Computed values

| crystal | space group | case | functional | remark | site spin magnetisation (Voronoi-cell integration) [electrons] |
|---|---|---|---|---|---|
| zinc-blende SiGe | F4̄3m | pair made of a H interstitial defect and Ga at the Si position (Hᵢ–Ga_Si), an ordered alloy, charge -1, spin 1/2, about Cs symmetry, nucleus: Si with 4 Ge at 2.39 to 2.40 Å, 8.23 Å from the atom with the most spin, mean of 2 alike | r2SCAN on HSE06 geometries | this charge is never the stable one; probably depends on the cell's size | 0.017 |
| 3C-GaP | - | pair made of Si at the Ga position and O at the P position (Si_Ga–O_P), charge +1, spin 1/2, about Cs symmetry, nucleus: Ga with 4 P at 2.36 to 2.37 Å, 3.78 Å from the atom with the most spin, mean of 2 alike | PBEsol on HSE06 geometries | this charge is never the stable one | 0.016 |